DFT results

formula; symmetry; case; theory; remark; work function [eV]
HfZrBi; Pnma; (100) surface, 11.2 Å film; BLYP; -; 2.33
Sc2NiAl4Si2; -; (001) film, about 9 Å thick (on the ordered crystal's own axes), with Mg for the outermost Sc; hybrid DFT (HSE06); doubtful; 3.16